| crystal | symmetry | system | functional | remark | result | measured |
|---|---|---|---|---|---|---|
| Hf2TaNbC4 | P4/mmm | - | PET-MAD-S 1.6 (machine-learned potential) | without LO-TO splitting | top optical phonon 646 cm⁻¹ | - |
| hcp Zn | P63/mmc | Ga substituting for Zn, 1 in 36 | DFT (r2SCAN) | doubtful: the k-mesh, or the interpolation on it, may be too coarse | change in volume per atom 1.279 % | - |
| MoSiC2 | P6_3mc | - | DFT (LDA) | - | volume 11 Å³ per atom | - |
| cubic aluminum nitride(110) | F-43m | 10.8 Å thick film | DFT (PBEsol) | - | surface energy 2.4 J/m² | - |
| ordered Sn0.5Si0.5C(110) | I-42d | 6.7 Å thick film | rev-vdW-DF2 | - | electron affinity 4.8 eV | - |
| WSnO4(100) | Cmmm | 6.8 Å thick film | DFT (PBEsol) | - | density of states within about 0.2 eV of the Fermi level 0.234 states/eV per atom | - |
| polar orthorhombic hafnium oxide(100) | Pca2_1 | 5.3 Å thick film | PW91 | - | electron affinity 3.1 eV | HfO2 (phase not stated): electron affinity = 2.5 eV |
| ordered InP0.5Sb0.5 | P3m1 | (0001) biaxial strain, ε_∥ = +0.5% | DFT (LDA) | - | lattice constant a 4.351 Å; lattice constant c 7.138 Å | - |
| Fe4Co | C2/m | (100) surface, 10.5 Å film | PET-OMat-S (machine-learned potential) | - | surface energy 2.6 J/m² | - |
| Rh3Te4 | C2/m | - | DFT (PBEsol) | - | density of states within about 0.2 eV of the Fermi level 0.556 states/eV per atom | - |
| Ag3BiSe3 | R3c | - | LAK | - | hole mass (harmonic mean over directions) 0.425 m_e | - |
| SrCl2 | Pnnm | (100) surface, 16.5 Å film | DFT (r2SCAN) | - | electron affinity 2.1 eV | - |
| CdSe | P63/mmc | (11-20) surface, 10.2 Å film | DFT (r2SCAN) | - | electron affinity 4.7 eV | CdSe (wurtzite, P63mc): electron affinity = 4.95 eV (300 K) |
| NbW3S7Se | P3m1 | As replacing S (AsS) (site 1 of 7), substitution level 1/21 | r2SCAN+D3(BJ) | - | lattice constant a 3.221 Å; lattice constant c 24.93 Å; mean distance from the doped site to its 3 nearest neighbours 2.614 Å; change in volume per atom 0.496 % | - |
| TaWMo | Fmm2 | (100) surface, 4.8 Å film | revPBE | doubtful: it includes the strain energy of another functional's geometry | surface energy 3.5 J/m² | - |
| LuNi2Ge2 | I4/mmm | - | DFT (r2SCAN) | - | density of states within about 0.2 eV of the Fermi level 0.602 states/eV per atom | - |